At the optB88-vdW//r²SCAN+rVV10 level, the reaction O-H* + GaMe3 → O-GaMe2* + CH4 (GaMe3 = trimethylgallium) on OH-terminated amorphous SiO2 (4.1 OH nm⁻²) (1.45 nm² cell) (remark: r2SCAN+rVV10 missed its lab check on barriers; one patch of a glass that a learned potential made; the slab has a lower form) shows an E_TS − E_IS, with the adsorbed state as initial state (IS) of 0.28 eV and an E_TS relative to the separated reactants of -0.48 eV. According to HSE06-D3(BJ)//r²SCAN+rVV10, the reaction CH3* + H* → CH4(g) (recombinative desorption) at two neighbouring rebonded atoms at a step's foot (Si-CH3 and Si-H) on H-covered Si(001)-(2×1) with rebonded SB step edges, apart from the reacting sites (4.73 nm² cell) (remark: r2SCAN+rVV10 missed its lab check on barriers; a state with two lone dangling bonds may have a lower, spin-polarized form) has an E_a of 3.07 eV and a reverse activation energy from the adsorbed products of 1.12 eV. At the HSE06-D3(BJ)//r²SCAN+rVV10 level, the reaction N-H* + MoO2Br2 → N-MoOBr2(OH)* on amorphous Si3N4 surface with 4.3 NH2 nm⁻² and 4.3 NH nm⁻² (1.16 nm² cell) (remark: r2SCAN+rVV10 missed its lab check on barriers; a lower path may exist; its edge-sharing tetrahedra may be unusually reactive; one patch of a glass that a learned potential made; the slab has a lower form) shows an E_TS − E_IS, with the adsorbed state as initial state (IS) of 0.82 eV and an E_TS relative to the separated reactants of -0.97 eV. At the HSE06-D3(BJ)//r²SCAN+rVV10 level, the reaction GeH2(g) + H* → GeH3* (insertion in a surface bond) at a surface Ge atom next to Si on H-covered Si(001)-2×1 (2.36 nm² cell) (remark: not checked against measurements) shows a surface reaction barrier from the adsorbed reactant, E_act of 0.24 eV, an E_TS relative to separated reactants of -0.89 eV and a reverse activation energy of 1.53 eV.